According to rVV10, an isolated sheet of InS (indium monosulfide) [R-3m] (2-layer) has a me* of 0.20 mₑ.